DFT results

We ran rev-vdW-DF2 on AlHI adsorbate on Ni2Al3(10-11), Al-terminated and found that its d_min(Al_ads-Al_surf) is 2.69 Å, its shortest H–Al bond length between adsorbate and surface is 1.73 Å, its adsorbate Al–H bond length is 1.75 Å and its adsorbate Al–I bond length is 2.53 Å.